AuTaO4 (space group Pmma); DFT (r2SCAN); magnetic moment per atom 0.00 Bohr magnetons per atom
Ca3SnO4 (space group P21/m); DFT (r2SCAN); ρ 4.29 g/cm^3; energy above the convex hull of competing phases 70 meV/atom; atomisation energy per atom 5.34 eV/atom